Calculated properties

Ti₈Ir₃Cu₅ (space group P4mm) by mBEEF => electronic density of states near the Fermi level (within about 0.4 eV) 0.867 states/eV per atom
Ti₂NbMoCo₄Al₄ (space group Cm) by vdW-DF2 => electronic density of states near the Fermi level (within about 0.4 eV) 0.791 states/eV per atom
LuAu₃As₂ (space group C2/m), on the lattice of LaAu3As2 by WC (remark: doubtful: a control may not isolate what it is meant to, or may not be quite as described) => electronic density of states near the Fermi level (within about 0.4 eV) 0.348 states/eV per atom
Au₆In₅ (space group C2/m), -1.5% uniaxial strain along [100] by BLYP => electronic density of states near the Fermi level (within about 0.4 eV) 0.336 states/eV per atom
Sc₈Fe₃RuPd₄ (space group I4/mmm), at 3 GPa by TM => electronic density of states near the Fermi level (within about 0.4 eV) 0.382 states/eV per atom
Hf₂Zr₂S₅Te₃ (space group Pm), -1.2% uniaxial strain along [001] by HSE06+D3(BJ) => electronic density of states near the Fermi level (within about 0.4 eV) 0.100 states/eV per atom
PtSbS (space group P2₁3), at 4 GPa by MS-PBEl => electronic density of states near the Fermi level (within about 0.4 eV) 0.404 states/eV per atom
Cu₂Cr₃TaS₈ (space group R3̄m) by r2SCAN (remark: not the ground state) => electronic density of states near the Fermi level (within about 0.4 eV) 0.120 states/eV per atom, DOS spin polarization near EF 20.30 %, polycrystalline shear modulus in the Voigt-Reuss-Hill approximation 44.60 GPa, Hill Young's modulus EH 116.2 GPa, single-crystal elastic constant C11 161.6 GPa, single-crystal elastic constant C12 72.24 GPa